Calculated properties

La$_{4}$Si$_{2}$Sb (I$\bar{4}$2d, #122), Bi substitutional on Si (Bi$_{Si}$), 1 in 8 by HSE => substitution energy -0.81 eV